Within DLPNO-CCSD(T)/CBS//B3LYP-D4 plus ωB97M-V/SMD solvation, the CH₃C(O)OOH + Si(OH)(NH₂)(SiH₃)₂ reaction yielding CH₃COOH + Si(OH)(NH₂)(SiH₃)(OSiH₃) in water (in pure water, 1 M undissociated molecules, continuum solvation only) (remark: checked against only a few measurements) is found to have a change in Gibbs energy on reaction at 25 °C of -549.8 kJ mol⁻¹.
Within ωB97M-V/C-PCM//B3LYP-D4, the H₂O + SiCl(OH)₃ reaction yielding HCl + Si(OH)₄ in water (in pure water, 1 M undissociated molecules, continuum solvation only) (remark: checked against only a few measurements) is found to have a change in Gibbs energy on reaction at 25 °C of -15.2 kJ mol⁻¹.
Within r2SCAN-D4/SMD//B3LYP-D4, the aqueous reaction HF + GeH(OH)(SiH3)2 → H2 + GeF(OH)(SiH3)2 (undissociated molecules at 1 mol/L in pure water, no explicit solvent) (remark: checked against only a few measurements; the continuum hydrates HF too weakly) is found to have a change in Gibbs energy on reaction at 25 °C of -52.6 kJ mol⁻¹.
the aqueous reaction H3PO4 + Ge(OH)2(SiH3)2 → P(O)(OH)2(OGe(OH)2(SiH3)) + SiH4 (undissociated molecules at 1 mol/L in pure water, no explicit solvent) was studied in ωB97M-V/SMD//B3LYP-D4 (remark: checked against only a few measurements), where its change in Gibbs energy on reaction at 25 °C equals -51.5 kJ mol⁻¹ and its ΔE_rxn (electronic) equals -54.6 kJ mol⁻¹.
the aqueous reaction Cl2 + Ge(OH)2(GeH3)2 → GeH3Cl + GeCl(OH)2(GeH3) (undissociated molecules at 1 mol/L in pure water, no explicit solvent) was studied in DLPNO-CCSD(T)/CBS//B3LYP-D4 plus ωB97M-V/SMD solvation (remark: checked against only a few measurements), where its change in Gibbs energy on reaction at 25 °C equals -315.8 kJ mol⁻¹.
the SiF₂(SiH₃)₂ + HOCl reaction yielding HCl + SiF₂(SiH₃)(OSiH₃) in water (in pure water, 1 M undissociated molecules, continuum solvation only) was studied in DLPNO-CCSD(T)/CBS//B3LYP-D4 plus ωB97M-V/SMD solvation (remark: checked against only a few measurements), where its change in Gibbs energy on reaction at 25 °C equals -470.2 kJ mol⁻¹.
Within ωB97M-V/SMD//B3LYP-D4, the aqueous reaction HF + H8F2O5Si5 (SMILES F[Si]1(F)O[SiH2]O[SiH2]O[SiH2]O[SiH2]O1) → SiF3(OSiH2OSiH2OSiH2OSiH2OH) (in pure water, 1 M undissociated molecules, continuum solvation only) (remark: checked against only a few measurements; the continuum hydrates HF too weakly) is found to have a change in Gibbs energy on reaction at 25 °C of 4.1 kJ mol⁻¹ and a ΔE_rxn (electronic) of -32.6 kJ mol⁻¹.
the aqueous reaction H3PO4 + GaCl2(NH2)(H2O) → NH3 + P(O)(OH)2(OGaCl2(H2O)) (undissociated molecules at 1 mol/L in pure water, no explicit solvent) was studied in PBE0-D3(BJ)/SMD//B3LYP-D4 (remark: checked against only a few measurements), where its change in Gibbs energy on reaction at 25 °C equals 21.1 kJ mol⁻¹.
the H₂O₂ + Ge(OH)₃(OGeH₃) reaction yielding Ge(OH)₃(OOH) + GeH₃(OH) in water (in pure water, 1 M undissociated molecules, continuum solvation only) was studied in LC-ωPBE-D3(BJ)/SMD//B3LYP-D4 (remark: checked against only a few measurements), where its change in Gibbs energy on reaction at 25 °C equals 23.1 kJ mol⁻¹.
Within PBE0-D3(BJ)/SMD//B3LYP-D4, the aqueous reaction HF + B(OH)2(OB(OH)2) → BF(OH)2 + B(OH)3 (undissociated molecules at 1 mol/L in pure water, no explicit solvent) (remark: ωB97M-V favors borates' fluorination far too much, to judge by measurements; the continuum hydrates HF too weakly) is found to have a change in Gibbs energy on reaction at 25 °C of -32.8 kJ mol⁻¹.
the aqueous reaction HF + GeH4 → GeH3F + H2 (undissociated molecules at 1 mol/L in pure water, no explicit solvent) was studied in ωB97M-V/SMD//B3LYP-D4 (remark: checked against only a few measurements; the continuum hydrates HF too weakly), where its change in Gibbs energy on reaction at 25 °C equals -30.3 kJ mol⁻¹ and its ΔE_rxn (electronic) equals -26.2 kJ mol⁻¹.
the Si(NH₂)(NHSiH₃)₃ + H₂O reaction yielding SiH₃(NH₂) + Si(OH)(NH₂)(NHSiH₃)₂ in water (in pure water, 1 M undissociated molecules, continuum solvation only) was studied in ωB97M-V/C-PCM//B3LYP-D4 (remark: checked against only a few measurements), where its change in Gibbs energy on reaction at 25 °C equals -44.3 kJ mol⁻¹.
the aqueous reaction HCl + Si(OH)(OSiH3)3 → SiH3(OH) + SiCl(OH)(OSiH3)2 (undissociated molecules at 1 mol/L in pure water, no explicit solvent) was studied in ωB97M-V/SMD//B3LYP-D4 (remark: checked against only a few measurements), where its change in Gibbs energy on reaction at 25 °C equals 17.0 kJ mol⁻¹ and its ΔE_rxn (electronic) equals 18.0 kJ mol⁻¹.
the CH₃C(O)OOH + SiF₂(OH)(SiH₃) reaction yielding CH₃COOH + SiF₂(OH)(OSiH₃) in water (in pure water, 1 M undissociated molecules, continuum solvation only) was studied in ωB97M-V/SMD//B3LYP-D4 (remark: checked against only a few measurements), where its change in Gibbs energy on reaction at 25 °C equals -541.5 kJ mol⁻¹ and its ΔE_rxn (electronic) equals -551.9 kJ mol⁻¹.
the aqueous reaction H3FO6Si4 (SMILES F[Si]12O[SiH]3O[SiH](O[SiH](O3)O1)O2) + H2O → H5FO7Si4 (SMILES O[SiH]1O[SiH]2O[SiH](O1)O[Si](O)(F)O2) (in pure water, 1 M undissociated molecules, continuum solvation only) was studied in LC-ωPBE-D3(BJ)/SMD//B3LYP-D4 (remark: checked against only a few measurements), where its change in Gibbs energy on reaction at 25 °C equals -59.0 kJ mol⁻¹.
Within ωB97M-V/C-PCM//B3LYP-D4, the HCl + Ge(OH)₂(SiH₃)₂ reaction yielding GeCl(OH)₂(SiH₃) + SiH₄ in water (in pure water, 1 M undissociated molecules, continuum solvation only) (remark: checked against only a few measurements) is found to have a change in Gibbs energy on reaction at 25 °C of -77.3 kJ mol⁻¹.